DFT results

Calculations on the (10-12) surface of Zn3MgSc2 (space group P-3m1) (terminated by Zn3MgSc2 over Zn3MgSc2) with r2SCAN meta-GGA yield an outer atoms move out from slab middle (Sc) of 0.01 Å, an outer atoms move out from slab middle (Zn) of -0.04 Å and an outer atoms move out from slab middle (Mg) of 0.05 Å.
Calculations on the (110) surface of IrInBa2O6 (space group Fm-3m) (terminated by 2 O over Ba2InIrO2) with r2SCAN meta-GGA yield an outer atoms move out from slab middle (O) of -0.16 Å.